DFT results

Stillinger-Weber (force field) gives monoclinic Cd2Zn6S6TeSe (Pm) an incompressibility of 83 GPa.
PET-OMat-S+D3(BJ) (machine-learned potential) predicts that triclinic HfZrS4 (P-1) has an incompressibility of 42 GPa.
DFT-PBE gives monoclinic ZrSi2GeO8 (P2/m) an incompressibility of 230 GPa.
SevenNet-l3i5+D3(BJ) (machine-learned potential) gives Cd2MnS3 (P3m1) (remark: not the ground state) an incompressibility of 64 GPa.
DFT (LDA) predicts that tetragonal MgCd2ZnTe4 (I-4) has an incompressibility of 47 GPa.
MACE-MPA-0 (machine-learned potential) gives orthorhombic HfZrNbN3 (Imm2) an incompressibility of 270 GPa.
DFT-PBEsol predicts that orthorhombic In2AlGaAsSb3 (Amm2) has an incompressibility of 50 GPa.
PET-OMat-S (machine-learned potential) gives rhombohedral MgCoTi2O6 (R3) an incompressibility of 164 GPa.
PET-OMAD-S (machine-learned potential) predicts that monoclinic PdSeS (P2_1/c) has an incompressibility of 36 GPa.
SevenNet-0 (machine-learned potential) predicts that orthorhombic VPtNi (Imm2) has an incompressibility of 190 GPa.
MACE-MPA-0 (machine-learned potential) gives monoclinic Hf3Ti3O (Cm) an incompressibility of 132 GPa.
PET-MAD-S 1.6+D3(BJ) (machine-learned potential) predicts that Li5Cl3Br2 (R-3m) has an incompressibility of 34 GPa.
SevenNet-0 (machine-learned potential) predicts that La2BiAlO6 (R-3) has an incompressibility of 125 GPa.
DFT-PBE predicts that ScIn2Al3N6 (Cm) has an incompressibility of 156 GPa.
MACE-MPA-0 (machine-learned potential) predicts that tetragonal Ni3AuIn2 (I4mm) has an incompressibility of 94 GPa.
PET-OMat-S (machine-learned potential) gives monoclinic Pt2Bi3P (P2_1) an incompressibility of 89 GPa.